Q: What does strained cells' stresses (r2SCAN+rVV10) give for monoclinic Be3MgTe4 (Pm) (temperature: 300, carriers: holes, doping: 19)?
A: The longitudinal modulus M passed to AMSET is 94 GPa.